Simulation summary

We ran r2SCAN+rVV10 on Cu3Au-type Cu₃Pt and found that its total magnetic moment per atom is 0.00 μB/atom.
When Mn₅CaAs₄ (P3̄m1, no. 164) is calculated with r²SCAN, the total magnetic moment per atom is 0.00 μB/atom.
We ran HSE on HfTl₂As₂O₆ (R3̄m, no. 166) and found that its total magnetic moment per atom is 0.00 μB/atom.
We ran r²SCAN on scheelite-type sodium perrhenate and found that its total magnetic moment per atom is 0.00 μB/atom.
We ran r2SCAN+rVV10 on TiTe (titanium monotelluride) (P6̄m2, no. 187) and found that its total magnetic moment per atom is 0.00 μB/atom.
We ran r²SCAN on Mg₆SbP₂ (Immm, no. 71) and found that its total magnetic moment per atom is 0.00 μB/atom.
We ran r2SCAN+rVV10 on SbB₂H₆Br₃ (Cm, no. 8) and found that its total magnetic moment per atom is 0.00 μB/atom.
When ZnLuF₅ (Cm, no. 8) is calculated with r²SCAN, the total magnetic moment per atom is 0.00 μB/atom.
When La₂O₆C₄ (C2/m, no. 12) is calculated with r²SCAN, the total magnetic moment per atom is 0.00 μB/atom.
We ran r2SCAN+D4 on NbTe4Br (C2/c) and found that its total magnetic moment per atom is 0.00 μB/atom.
When ordered Mg₀.₇₅Hg₀.₂₅ (Pm3̄m, no. 221) is calculated with r²SCAN, the total magnetic moment per atom is 0.00 μB/atom.
We ran GGA-PBEsol on NiRhBe2 (Fm-3m) and found that its total magnetic moment per atom is 0.00 μB/atom.
When CaAu2O4 (I41/a) is calculated with HSE, the total magnetic moment per atom is 0.00 μB/atom.
When CuTb₂O₄ (I4/mmm, no. 139) is calculated with r²SCAN (remark: 4f moments left out), the total magnetic moment per atom is 0.00 μB/atom.
We ran r²SCAN on Mg2Tl (Pnma) and found that its total magnetic moment per atom is 0.00 μB/atom.
When Sn₂ZnPt₂Mg (P4̄m2, no. 115) is calculated with r2SCAN+rVV10, the total magnetic moment per atom is 0.00 μB/atom.
When SnO (Iba2) is calculated with r2SCAN+rVV10, the total magnetic moment per atom is 0.00 μB/atom.
When monoclinic dicopper tin trisulfide is calculated with r²SCAN, the total magnetic moment per atom is 0.00 μB/atom.
We ran r²SCAN on CdAu₂Ti (Fm3̄m, no. 225) and found that its total magnetic moment per atom is 0.00 μB/atom.
We ran r²SCAN on YNiSi (P-6m2) and found that its total magnetic moment per atom is 0.00 μB/atom.
We ran r²SCAN on HgMgLa (P6̄2m, no. 189) and found that its total magnetic moment per atom is 0.00 μB/atom.
When TlF (Pm-3m) is calculated with r²SCAN, the total magnetic moment per atom is 0.00 μB/atom.
When TlCl (thallium chloride) (Cmcm, no. 63) is calculated with rev-vdW-DF2, the total magnetic moment per atom is 0.00 μB/atom.
We ran r²SCAN on Zn₉Cu₆Ca₂Ba (P6/mmm, no. 191) and found that its total magnetic moment per atom is 0.00 μB/atom.
We ran HSE on ZnGeAs2 (P-4m2) and found that its total magnetic moment per atom is 0.00 μB/atom.
When K4Cu12Se11 (I-42m) is calculated with r2SCAN+rVV10, the total magnetic moment per atom is 0.00 μB/atom.
We ran r2SCAN+rVV10 on KTl2TaS4 (I-42m) and found that its total magnetic moment per atom is 0.00 μB/atom.
When AuNbZr₂ (P4₂/mmc, no. 131) is calculated with DFT-LDA, the total magnetic moment per atom is 0.00 μB/atom.
When Y2(O2)3 (R-3c) is calculated with r2SCAN+rVV10, the total magnetic moment per atom is 0.00 μB/atom.
When K2TlCl3 (C2/m) is calculated with r2SCAN+rVV10, the total magnetic moment per atom is 0.00 μB/atom.
We ran r2SCAN+rVV10 on Li5B2 (R-3m) and found that its total magnetic moment per atom is 0.00 μB/atom.
When PtPdI₈ (Cmmm, no. 65) is calculated with rev-vdW-DF2, the total magnetic moment per atom is 0.00 μB/atom.